{"compound": "aqueous Al-O scission with H2SO4 as the etching species (Al(OH)2(H2O)-OAl(OH)2(H2O) cluster for Al2O3)", "system": "3 further explicit waters, etchant at 1 mol/L, its parts already together, a path on which the metal first binds the new group", "method": "r²SCAN-D4/SMD//B3LYP-D4", "remark": "this method missed its lab check; the metal has fewer neighbors than in many solids, so may react far more easily than its film; the metal may hold too few waters; ωB97M-V's barriers on metals are below measured ones; forms with a further bridge, which can be much lower, were left out", "Gibbs energy barrier at 25 °C (largest rise from the reactants or any minimum reached first) [kJ/mol]": 58.8, "log10 of the Eyring rate per bond in s⁻¹ (25 °C, 1 mol/L of preassociated etchant)": 2.5}